DFT results

We ran HSE06 hybrid DFT on RuAlBa2O6 (space group Fm-3m) and found that its calculated VBM–CBM gap is 2.0 eV.